Computed values

Fd-3m C(100) on Fm-3m BaO(100) by r²SCAN+rVV10 → minimum distance across the interface d_min 1.40 Å
Pm-3m NiAl(110) on Ia-3d Y3Al5O12(110) by r²SCAN+rVV10 → minimum distance across the interface d_min 1.70 Å